Computed values

Crystal & Symmetry & System & Functional & Remark & Highest optical phonon frequency at Γ [1/cm] \\
\hline
Mn3CdN & Pm-3m & - & GGA-PBEsol & not the ground state; without LO-TO splitting & 558 \\
AgMn2InTe4 & I-42m & -0.75% equibiaxial strain in (001) & GGA-PBEsol & without LO-TO splitting & 202 \\